First-principles data

[r2SCAN+rVV10] clean InN(0001)-2×2 with In adatoms, reaction B(C2H5)3(g) → B(C2H5)2* + C2H5* (dissociative adsorption; B(C2H5)2 goes to the In adatom and C2H5 to the In rest atom) at an adatom and the nearest rest atom (bare In and bare In), 1.30 nm² cell: d_B-In (new bond, final state) = 2.30 Å, d_C-In (new bond, final state) = 2.21 Å